Calculated properties

- clean (2×2)-reconstructed InN(0001) with indium adatoms, reaction C3H8(g) → CH(CH3)2* + H* (dissociative adsorption; CH(CH3)2 goes to the In adatom and H to the In rest atom) at an adatom and the nearest rest atom (bare In and bare In), A = 1.30 nm² per surface cell: transition-state theory on rev-vdW-DF2//r²SCAN+rVV10 (remark: r2SCAN+rVV10 missed its lab check on barriers; its electronic state is in doubt; the path was followed in a higher electronic state) log10 of the rate of crossing the barrier in s⁻¹ (from the gas at 1 Torr, per free site, 400 °C) -8.0, log10 of the rate of crossing the barrier in s⁻¹ (from the gas at 1 Torr, per free site, 550 °C) -6.1, log10 of the rate of crossing the barrier in s⁻¹ (from the gas at 1 Torr, per free site, 700 °C) -4.8
- bare bixbyite In2O3(111), ligand transfer O* + SOF2 → O-SOF* + F*, which hands F to a top In atom (originally bonded to 5 O), 1.78 nm² cell: transition-state theory on RPBE//r²SCAN+rVV10 (remark: not checked against measurements; a higher saddle may lie on the way) log10 of the rate of crossing the barrier in s⁻¹ (from the gas at 1 Torr, per free site, 150 °C) -11.3, log10 of the rate of crossing the barrier in s⁻¹ (from the gas at 1 Torr, per free site, 250 °C) -9.0, log10 of the rate of crossing the barrier in s⁻¹ (from the gas at 1 Torr, per free site, 350 °C) -7.4
- a-SiO2 with a surface fluorine concentration of 4.1 at./nm², etch step (*O)3SiF + CH3F(g) → (*O)2SiF2 + *OCH3 (CH3F breaking the Si-O back bond), reacting Si: initial d(Si-F) = 1.56 Å, d(Si-O) = 1.61, 1.62, 1.64 Å, 1.61 Å bond broken, 1.45 nm² supercell: transition-state theory on r²SCAN+rVV10 (remark: this method missed its lab check on barriers; one patch of a glass that a learned potential made; one site of one small amorphous model; other bonds change too; the surface is metastable, as it has a lower form) log10 of the rate of crossing the barrier in s⁻¹ (from the gas at 1 Torr, per free site, 25 °C) -36.7, log10 of the rate of crossing the barrier in s⁻¹ (from the gas at 1 Torr, per free site, 250 °C) -20.1, log10 of the rate of crossing the barrier in s⁻¹ (from the gas at 1 Torr, per free site, 600 °C) -11.0, log10 of the rate constant of crossing the barrier in s⁻¹ (from the adsorbed state, 25 °C) -31.8, log10 of the rate constant of crossing the barrier in s⁻¹ (from the adsorbed state, 250 °C) -13.1, log10 of the rate constant of crossing the barrier in s⁻¹ (from the adsorbed state, 600 °C) -3.1
- Br-terminated Ge(100)-(2×1) (one Br per dimer atom), etch step (*Ge)2GeBr2 + HBr(g) → (*Ge)GeBr3 + *GeH (HBr breaking the Ge-Ge back bond; once the site has reacted with 1 HBr), simulation cell of 1.28 nm²: transition-state theory on r²SCAN+rVV10 (remark: this method missed its lab check on barriers; a higher saddle may lie on the way; includes the strain of a crowded layer) log10 of the rate of crossing the barrier in s⁻¹ (from the gas at 1 Torr, per free site, 25 °C) -19.7, log10 of the rate of crossing the barrier in s⁻¹ (from the gas at 1 Torr, per free site, 250 °C) -10.1, log10 of the rate of crossing the barrier in s⁻¹ (from the gas at 1 Torr, per free site, 600 °C) -4.9, log10 of the rate constant of crossing the barrier in s⁻¹ (from the adsorbed state, 25 °C) -14.1, log10 of the rate constant of crossing the barrier in s⁻¹ (from the adsorbed state, 250 °C) -3.1
- β-Si3N4(0001) slab capped with 6.0 NH2/nm² and 6.0 NH/nm², etch step (*N)SiF3 + CHF3(g) → *N(CHF2) + SiF4(g) (CHF3 breaking the last Si-N back bond; once the site has reacted with 2 HF), simulation cell of 1.50 nm²: transition-state theory on rev-vdW-DF2//r²SCAN+rVV10 (remark: r2SCAN+rVV10 missed its lab check on barriers) log10 of the rate of crossing the barrier in s⁻¹ (from the gas at 1 Torr, per free site, 25 °C) -45.6, log10 of the rate of crossing the barrier in s⁻¹ (from the gas at 1 Torr, per free site, 250 °C) -25.8, log10 of the rate of crossing the barrier in s⁻¹ (from the gas at 1 Torr, per free site, 600 °C) -15.0, log10 of the rate constant of crossing the barrier in s⁻¹ (from the adsorbed state, 25 °C) -40.1, log10 of the rate constant of crossing the barrier in s⁻¹ (from the adsorbed state, 250 °C) -18.3, log10 of the rate constant of crossing the barrier in s⁻¹ (from the adsorbed state, 600 °C) -6.6
- (110) surface of silicon with every outermost atom terminated by a single hydrogen atom, etch step (*Si)(*SiH)2Si• + NF3(g) → (*Si)(*SiH)2SiF + NF2(g) (the dangling bond taking F from NF3), simulation cell of 1.25 nm²: transition-state theory on HSE06-D3(BJ)//r²SCAN+rVV10 with a CCSD(T) cluster correction (remark: this method missed its lab check on barriers; semilocal DFT tends to lower or remove radicals' barriers) log10 of the rate of crossing the barrier in s⁻¹ (from the gas at 1 Torr, per free site, 25 °C) -1.2, log10 of the rate of crossing the barrier in s⁻¹ (from the gas at 1 Torr, per free site, 250 °C) 0.7, log10 of the rate of crossing the barrier in s⁻¹ (from the gas at 1 Torr, per free site, 600 °C) 2.0, log10 of the rate constant of crossing the barrier in s⁻¹ (from the adsorbed state, 25 °C) 8.0
- otherwise H-passivated C(111) diamond surface, reaction B(CH3)3(g) → B(CH3)2* + CH3* (dissociative adsorption) at two neighbouring top atoms (bare C and bare C), A = 0.88 nm² per surface cell: transition-state theory on ωB97M-V//r²SCAN+rVV10 (remark: r2SCAN+rVV10 missed its lab check on barriers; a spin crossing wasn't calculated; a structure isn't fully relaxed; its electronic state is in doubt) log10 of the rate of crossing the barrier in s⁻¹ (from the gas at 1 Torr, per free site, 700 °C) 0.5, log10 of the rate of crossing the barrier in s⁻¹ (from the gas at 1 Torr, per free site, 900 °C) 0.3, log10 of the rate of crossing the barrier in s⁻¹ (from the gas at 1 Torr, per free site, 1100 °C) 0.2
- amorphous HfOF2, ligand transfer F* + SiCl2(CH3)2 → Cl* + SiFCl(CH3)2, which hands Cl to a top Hf atom (originally bonded to 6 F), surface area of 1.39 nm² per cell: transition-state theory on HSE06-D3(BJ)//r²SCAN+rVV10 (remark: r2SCAN+rVV10 missed its lab check on barriers; one site of one small amorphous model; the barrier may be largely the molecule's release from another site) log10 of the rate of crossing the barrier in s⁻¹ (from the gas at 1 Torr, per free site, 150 °C) -2.7, log10 of the rate of crossing the barrier in s⁻¹ (from the gas at 1 Torr, per free site, 250 °C) -2.2, log10 of the rate of crossing the barrier in s⁻¹ (from the gas at 1 Torr, per free site, 350 °C) -1.8, log10 of the rate constant of crossing the barrier in s⁻¹ (from the adsorbed state, 150 °C) -0.8, log10 of the rate constant of crossing the barrier in s⁻¹ (from the adsorbed state, 250 °C) 1.6, log10 of the rate constant of crossing the barrier in s⁻¹ (from the adsorbed state, 350 °C) 3.3
- clean InP(111)A-2×2, reaction Zn(CH3)2(g) → ZnCH3* + CH3* (dissociative adsorption; ZnCH3 goes to the P atom and CH3 to the In atom) at two bonded surface atoms (bare In and bare P), 1.80 nm² cell: transition-state theory on RPBE//r²SCAN+rVV10 (remark: r2SCAN+rVV10 missed its lab check on barriers) log10 of the rate of crossing the barrier in s⁻¹ (from the gas at 1 Torr, per free site, 400 °C) -2.4, log10 of the rate of crossing the barrier in s⁻¹ (from the gas at 1 Torr, per free site, 550 °C) -1.6, log10 of the rate of crossing the barrier in s⁻¹ (from the gas at 1 Torr, per free site, 700 °C) -1.1
- hydroxylated β-Ga2O3 substrate, (010) face, OH site density 5.8 nm^-2 (terminal) and 5.8 nm^-2 (bridging), reaction O-GaMe2* + H2O2 → O-GaMe(OMe)* + H2O (oxidant's insertion; following O-H* + GaMe3 → O-GaMe2* + CH4; the grafted Ga is bonded to one O and one OH of the surface), A = 1.37 nm² per surface cell: transition-state theory on ωB97M-V//r²SCAN+rVV10 (remark: not checked against measurements) log10 of the rate of crossing the barrier in s⁻¹ (from the gas at 1 Torr, per free site, 200 °C) -7.0, log10 of the rate of crossing the barrier in s⁻¹ (from the gas at 1 Torr, per free site, 300 °C) -5.7, log10 of the rate of crossing the barrier in s⁻¹ (from the gas at 1 Torr, per free site, 400 °C) -4.7, log10 of the rate constant of crossing the barrier in s⁻¹ (from the adsorbed state, 100 °C) -9.8, log10 of the rate constant of crossing the barrier in s⁻¹ (from the adsorbed state, 200 °C) -5.0, log10 of the rate constant of crossing the barrier in s⁻¹ (from the adsorbed state, 300 °C) -1.9
- hydroxylated alpha-Al2O3 (0001) surface with 15.3 bridging OH groups per square nanometre, reaction O-WCl4* + H2O → O-WCl3(OH)* + HCl (co-reactant's ligand exchange; following O-H* + WCl5 → O-WCl4* + HCl; the grafted W is bonded to one O of the surface), A = 1.37 nm² per surface cell: transition-state theory on HSE06-D3(BJ)//r²SCAN+rVV10 (remark: r2SCAN+rVV10 missed its lab check on barriers) log10 of the rate of crossing the barrier in s⁻¹ (from the gas at 1 Torr, per free site, 100 °C) -2.4, log10 of the rate of crossing the barrier in s⁻¹ (from the gas at 1 Torr, per free site, 200 °C) -1.5, log10 of the rate of crossing the barrier in s⁻¹ (from the gas at 1 Torr, per free site, 300 °C) -1.0, log10 of the rate of crossing the barrier in s⁻¹ (from the gas at 1 Torr, per free site, 400 °C) -0.5, log10 of the rate constant of crossing the barrier in s⁻¹ (from the adsorbed state, 100 °C) 1.2, log10 of the rate constant of crossing the barrier in s⁻¹ (from the adsorbed state, 200 °C) 3.5
- amorphous Ta2O5 surface with an OH density of 4.7 nm⁻², reaction O-AlEt2* + H2O → O-AlEt(OH)* + C2H6 (co-reactant's ligand exchange; following O-H* + AlEt3 → O-AlEt2* + C2H6; the grafted Al is bonded to one O and one OH of the surface), A = 1.27 nm² per surface cell: transition-state theory on rev-vdW-DF2//r²SCAN+rVV10 (remark: r2SCAN+rVV10 missed its lab check on barriers; a lower path may exist; one patch of a glass that a learned potential made) log10 of the rate of crossing the barrier in s⁻¹ (from the gas at 1 Torr, per free site, 100 °C) -0.1, log10 of the rate of crossing the barrier in s⁻¹ (from the gas at 1 Torr, per free site, 200 °C) 0.4, log10 of the rate of crossing the barrier in s⁻¹ (from the gas at 1 Torr, per free site, 300 °C) 0.7, log10 of the rate of crossing the barrier in s⁻¹ (from the gas at 1 Torr, per free site, 400 °C) 0.9, log10 of the rate constant of crossing the barrier in s⁻¹ (from the adsorbed state, 100 °C) 1.7, log10 of the rate constant of crossing the barrier in s⁻¹ (from the adsorbed state, 200 °C) 4.1
- H-covered Ge(001)-2×1, reaction BCl3(g) + H* → BCl2* + HCl(g) (exchange with a surface group; the two bonds swap partners) at a surface Sn atom next to Ge, 2.56 nm² cell: transition-state theory on HSE06-D3(BJ)//r²SCAN+rVV10 (remark: not checked against measurements) log10 of the rate of crossing the barrier in s⁻¹ (from the gas at 1 Torr, per free site, 300 °C) -6.6, log10 of the rate of crossing the barrier in s⁻¹ (from the gas at 1 Torr, per free site, 400 °C) -5.2, log10 of the rate of crossing the barrier in s⁻¹ (from the gas at 1 Torr, per free site, 500 °C) -4.2, log10 of the rate constant of crossing the barrier in s⁻¹ (from the adsorbed state, 300 °C) 0.6, log10 of the rate constant of crossing the barrier in s⁻¹ (from the adsorbed state, 400 °C) 2.5, log10 of the rate constant of crossing the barrier in s⁻¹ (from the adsorbed state, 500 °C) 4.0
- H-covered AlN(000-1), reaction GaH(g) + H* → GaH2* (insertion in a surface bond) at a surface N atom, H on three top atoms in four, 1.00 nm² cell: transition-state theory on HSE06-D3(BJ)//r²SCAN+rVV10 (remark: not checked against measurements) log10 of the rate of crossing the barrier in s⁻¹ (from the gas at 1 Torr, per free site, 1100 °C) 4.1, log10 of the rate of crossing the barrier in s⁻¹ (from the gas at 1 Torr, per free site, 1350 °C) 4.1, log10 of the rate of crossing the barrier in s⁻¹ (from the gas at 1 Torr, per free site, 1600 °C) 4.0, log10 of the rate constant of crossing the barrier in s⁻¹ (from the adsorbed state, 1100 °C) 8.5, log10 of the rate constant of crossing the barrier in s⁻¹ (from the adsorbed state, 1350 °C) 9.2, log10 of the rate constant of crossing the barrier in s⁻¹ (from the adsorbed state, 1600 °C) 9.8
- clean GaSb(110), etch step CH2F2(g) → CH2F (on 1 Sb) + F (on 1 Ga) (CH2F2 breaking its C-F bond), simulation cell of 1.58 nm²: transition-state theory on r²SCAN+rVV10 (remark: not checked against measurements) log10 of the rate of crossing the barrier in s⁻¹ (from the gas at 1 Torr, per free site, 25 °C) -6.5, log10 of the rate of crossing the barrier in s⁻¹ (from the gas at 1 Torr, per free site, 250 °C) -2.9, log10 of the rate of crossing the barrier in s⁻¹ (from the gas at 1 Torr, per free site, 600 °C) -0.7, log10 of the rate constant of crossing the barrier in s⁻¹ (from the adsorbed state, 25 °C) -0.9, log10 of the rate constant of crossing the barrier in s⁻¹ (from the adsorbed state, 250 °C) 4.7, log10 of the rate constant of crossing the barrier in s⁻¹ (from the adsorbed state, 600 °C) 7.7
- (110)-oriented ZnF2 surface, ligand transfer F* + Zn(CH3)2 → CH3* + ZnF(CH3), which hands CH3 to a top Zn atom (originally bonded to 5 F), surface area of 1.65 nm² per cell: transition-state theory on RPBE//r²SCAN+rVV10 (remark: r2SCAN+rVV10 missed its lab check on barriers; the products lie above the transition state) log10 of the rate of crossing the barrier in s⁻¹ (from the gas at 1 Torr, per free site, 250 °C) -3.4, log10 of the rate of crossing the barrier in s⁻¹ (from the gas at 1 Torr, per free site, 350 °C) -2.7